- tetragonal H4 Li2 Mg1 in I4/mmm: GGA-PBEsol lowest optical phonon at the zone centre (negative if imaginary) -315.1 cm⁻¹, mean electronic relative permittivity 3.846, long-wavelength refractive index (mean over directions) 1.961, birefringence (extraordinary less ordinary index) -0.133